Computed values

With r²SCAN+U+rVV10, we obtain for CdCl2-type nickel(IV) oxide an electron effective mass in the ab plane of 0.84 m₀ and an electron effective mass along c of 1.3 m₀.

Calculations on ZnTaO3 (P-1) with r2SCAN yield an effective mass of electrons at an angle of 6° to the crystallographic b axis of 0.31 m₀, an electron m* at 9° relative to the a axis of 0.42 m₀ and an electron effective mass perpendicular to the ab plane of 36 m₀.

With r2SCAN, we obtain for MoO5Te (Cc) an electron effective mass along c of 1.7 m₀, an electron effective mass me* along the b direction of 2.0 m₀ and a conduction-band effective mass along the bc-plane normal of 47 m₀.

Calculations on Cs2CaAt2Cl2 (I4/mmm) with r²SCAN+rVV10 yield an electron effective mass in the ab plane of 0.32 m₀ and an electron effective mass along c of 0.29 m₀.

Calculations on BiAgP2O7 (P21/c) with r2SCAN yield a CB effective mass me* at 8° from the a* direction of 0.58 m₀, an effective mass of electrons at an angle of 8° to the crystallographic c axis of 1.1 m₀ and an electron effective mass me* along the b direction of 1.1 m₀.

Calculations on MgS (magnesium monosulfide) (R3m) with r2SCAN yield an electron effective mass in the ab plane of 0.29 m₀ and an electron effective mass along c of 0.30 m₀.

With r²SCAN+rVV10, we obtain for HgTl2GeSe4 (I-42m) an electron effective mass in the ab plane of 0.28 m₀ and an electron effective mass along c of 0.25 m₀.

With r²SCAN+U+rVV10, we obtain for RbSrCrCl6 (P-31c) an electron effective mass in the ab plane of 28 m₀ and an electron effective mass along c of 30 m₀.

With r²SCAN+rVV10, we obtain for Mg2Al2Te5 (P-3m1) an electron effective mass in the ab plane of 0.27 m₀ and an electron effective mass along c of 0.84 m₀.

Calculations on MoY2O6 (C2/c) with r2SCAN yield an effective mass of electrons at an angle of 4° to the crystallographic c axis of 5.0 m₀, a CB effective mass me* at 4° from the a* direction of 34 m₀ and an electron effective mass me* along the b direction of 48 m₀.

With r2SCAN, we obtain for Cr2FeSeS3 (Imm2) an electron effective mass along c of 2.0 m₀, an electron effective mass along the a axis of 5.7 m₀ and an electron effective mass me* along the b direction of 6.4 m₀.

Calculations on Tl3IBrF (P21/m) with r²SCAN+rVV10 yield an electron effective mass me* along the b direction of 0.36 m₀, an effective mass of electrons at an angle of 20° to the crystallographic c axis of 0.66 m₀ and a CB effective mass me* at 20° from the a* direction of 1.1 m₀.